Computed values

| compound | symmetry | system | method | remark | result |
|---|---|---|---|---|---|
| K2GeCl6 | I4/m | - | TPSSh | - | calculated lowest direct band-gap energy E_dir 3.064 eV |
| CaWO₄ | I4₁/a | -3% uniaxial strain along [001] | vdW-DF3-opt1 | - | calculated lowest direct band-gap energy E_dir 4.038 eV |
| PbHfS3 | Pnma | - | GLLB-SC | - | calculated lowest direct band-gap energy E_dir 2.255 eV |
| NaTiSe₄ | P2₁/c | +1% biaxial strain in the (010) plane | LDA | - | calculated lowest direct band-gap energy E_dir 0.801 eV |
| CrNiF₆ | R-3 | -1% biaxial strain in the (0001) plane | HSE | - | calculated lowest direct band-gap energy E_dir 2.777 eV; largest local magnetic moment (spin contribution) 1.815 μ_B; strain energy 0.318 meV/atom; average of the two in-plane principal stresses (tension taken as positive) -0.422 GPa |
| Rb₂InBiI₆ | Fm-3m | - | GGA-PBEsol | doubtful: the gap is so narrow that the bands may be crossed or inverted | calculated lowest direct band-gap energy E_dir 0.026 eV |
| Zr₂HfS₂Se₄ | P3m1 | -1.5% biaxial strain in the (0001) plane | SCAN | - | calculated lowest direct band-gap energy E_dir 1.169 eV |
| K₂NaLiPbO₄ | Cm | - | HSE | - | calculated lowest direct band-gap energy E_dir 2.702 eV |